Computed values

At the r2SCAN meta-GGA level, an O atom (bonded to 1 In and 2 Ga; 3.76 Å from the defect) at interstitial H (charge -1; as a hydroxyl; nearest metals Ga at 2.7 Å, In at 2.7 Å, In at 2.8 Å, In at 2.9 Å and In at 3.1 Å) in amorphous InGaZnO_x (In/Ga/Zn molar ratio 2/2/1) (remark: such values missed their lab check; a learned potential made the glass; metals trap two of the electrons, and in HSE06 such forms are almost never as stable as charge +1) shows a ¹⁷O quadrupole coupling C_Q (eQV_zz/h) of 4.55 MHz and an asymmetry parameter of the nuclear quadrupole interaction of 0.23.

At the r2SCAN on r2SCAN+rVV10 geometries level, a surface Ga atom (bonded to 5 O and F; 2.9 Å below the surface's top heavy atom; one of 4 alike) of fluorinated β-Ga2O3(010), with 2.9 terminal F and 8.7 bridging F per nm² (remark: the surface is metastable, as it has a lower form) shows a ground-state QTAIM charge of Ga of 2.02 e and a QTAIM charge of Ga in the presence of the core hole, including the hole's charge of 2.43 e.

At the r2SCAN meta-GGA level, boron on the gallium sublattice at a threading mixed dislocation with b = 1/3⟨11-23⟩ in gallium nitride (space group P6_3mc) (Burgers vector 1/3⟨11-23⟩, line along [0001], glide plane (1-100), lowest core structure found, one defect per 10.4 Å of line) (remark: this method missed its lab check in Si; may not be converged with the cell's size) shows a defect–dislocation binding energy for q = 0, positive for attraction of 2.53 eV.

According to transition-state theory on r2SCAN+rVV10, the reaction C3H7Cl2Si* + H2O → C3H8Cl2Si + OH* at a full inhibitor layer of trichloro(propyl)silane (bound by Si(nPr)Cl3 → SiC3H7Cl2* + Cl*; 2.0 per nm²) on clean Cu(111) (1.48 nm² cell, gas at 10 Pa) (remark: this method missed its lab check on layers' densities and losses) has a log10 of the rate constant of the reverse reaction in s⁻¹ at 250 °C of 6.1, a kB T² d ln k_des/dT for the gaseous product at 250 °C of 0.69 eV, a log10(A_des / s⁻¹) for the gaseous product at 250 °C of 16.9, a log10 k_des (k_des in s⁻¹) for the gaseous product at 250 °C of 10.2 and a log10 of the reactive sticking coefficient at 250 °C of -10.5.

According to r2SCAN-D4//ωB97X-D3(BJ), the gas-phase dissociative electron attachment e⁻ + SH(NMe2) → SH + NMe2⁻ (remark: not checked against measurements) has a thermodynamic threshold energy at 0 K of 1.86 eV.

According to DFT (PBEsol), Ca-Ge co-doped wurtzite AlN with 12.5% Ca and 12.5% Ge on the cation sites (stress-free, one quasi-random Al36Ca6Ge6N48 cell) (remark: the same calculation in r2SCAN+rVV10 missed its lab check) has a kt^2 of 6.8 %.

At the TASK level, an O vacancy with added N near the interface of monoclinic HfO2(001) on amorphous SiO2 (0.2 Å into the monoclinic HfO2 from interface 1) (remark: one site in one model; includes a wider rearrangement of the stack; the same calculation in HSE06 missed its lab check) shows a Fermi level above the monoclinic HfO2 VBM at which charge states +3 and +2 have equal formation energy of 1.16 eV, a Fermi level above the monoclinic HfO2 VBM at which charge states +2 and +1 have equal formation energy of 1.53 eV and a Fermi level above the monoclinic HfO2 VBM at which charge states +1 and -1 have equal formation energy of 2.11 eV.

At the ωB97M-V/SMD//B3LYP-D4 level, Si-O bond breaking by NH3(aq) in SiO2 modeled as a Si(OSiH3)2F-OSiH3 cluster (3 further explicit waters, etchant at 1 mol/L, associative path) (remark: this method missed its lab check) shows an activation free energy at 25 °C (largest rise from the reactants or any earlier minimum) of 78.5 kJ mol⁻¹, a log10 of the pseudo-first-order Eyring rate constant per bond in s⁻¹ at 25 °C and 1 mol/L etchant of -1.0 and a common logarithm of the per-bond second-order rate constant k2 in L mol⁻¹ s⁻¹ (Eyring theory, 25 °C, infinite dilution) of -1.0.

At the ωB97M(2)//PBE0-D3(BJ) level, the gas-phase reaction BMe3(SMe2) → BMe3 + Me2S (remark: this method missed its lab check) shows an enthalpy of bond dissociation at 298 K of 33.8 kJ mol⁻¹.

According to ωB97M-V/SMD//B3LYP-D4 with no outer waters, the [Ni(C3H10N2)(H2O)4]²⁺ complex in water (octahedral, triplet, ligand bound by 2 amine N; ligand, in any protonation state: 1,3-diaminopropane) has a WBI of the Ni–N bond to the ligand's amino group of 0.25, a Ni–Ow Wiberg bond index (min) of 0.14 and a largest Ni–water Wiberg bond order of 0.15.

At the PBE0-D3(BJ) on r2SCAN+rVV10 geometries level, one H2O molecule in OSG (SiCOH) with two methyl groups per three Si atoms (modeled as Si27C18O45H54) (at one cell's lowest site, centred 2.63 Å from the nearest atom of the undisturbed glass, closest contact H to O 2.05 Å) (remark: not checked against measurements; the glass is a bond-switching model) shows an E_sol (vs. free gas, < 0 if bound) of -0.50 eV.

At the HSE06-D3(BJ)//r2SCAN+rVV10 level, the reaction N-H* + Ru(PhEt)(Et-chd) → N-Ru(Et-chd)(PhEt·H)* (Ru(PhEt)(Et-chd) = (1-ethyl-1,4-cyclohexadiene)(ethylbenzene)ruthenium) on a-Si3N4 surface bearing 4.3 NH2 groups and 4.3 NH groups per nm² (1.16 nm² cell) (remark: r2SCAN+rVV10 missed its lab check on barriers; a lower path may exist; crowded by its periodic images; its edge-sharing tetrahedra may be unusually reactive; one patch of a glass that a learned potential made; the adsorbed and transition states count from slightly different forms of the surface; the reference surface relaxed to a lower form; the slab has a lower form) shows an activation barrier relative to the adsorbed state of 2.13 eV.

At the HSE06 on r2SCAN+rVV10 geometries level, calcium-doped wurtzite ZnO (25% of cation sites) ((0001) film at +1% biaxial strain, one quasi-random Zn36Ca12O48 cell) (remark: this method missed its lab check) shows a calculated bandgap (counting any defect levels) of 3.12 eV.

According to HSE06 hybrid DFT, a N-for-O substitution paired with the Zn self-interstitial (N_O–Zn_i) in wurtzite zinc oxide (charge +2, spin 1/2, about C1 symmetry, nucleus: O with 4 Zn at 1.94 to 1.99 Å, 3.18 Å from the atom with the most spin) has a p-orbital spin population in the atom's PAW sphere of 0.042 electrons.

According to RPBE//rev-vdW-DF2, an adlayer of C2H4 on Ir(111) (1.03 nm² cell) (remark: a forced packing, past saturation) has an average adsorption energy per adsorbate at a coverage of 7.8 nm⁻² (negative if bound) of 0.50 eV.

At the r2SCAN+rVV10 level, a full inhibitor layer of (diethylamino)trimethylsilane (bound by SiMe3(NEt2) → SiC7H18N* + ½ H2) on clean Ru(0001) (1.57 nm² cell, 1.9 molecules per nm²) shows an electron work function of 3.22 eV.